Crystal & Space group & System & Method & Result \\
\hline
Cu$_{2}$Al$_{3}$ & P$\bar{3}$m1 & Zr incorporated on the Cu sublattice (ZrCu), site fraction 1/18 & GGA-PBEsol & substitution energy 1.60 eV \\
Ba$_{3}$Pd$_{2}$Cu$_{2}$ & C2/m & - & HISS & theoretical band gap 0.00 eV \\